DFT results

Calculations on AlB2N3 (space group R32, #155) with rVV10 yield a mean atomic volume of 10.5 Å^3/atom.
Calculations on gallium(III) phosphide (space group R-3m, #166) (-1.6% biaxial strain parallel to (10-10)) with GGA-PBE (remark: doubtful) yield an electron effective mass m* of 0.26 m_0. When unstrained GaP (F-43m) is measured, the electron mass is 0.35 m_e (298 K).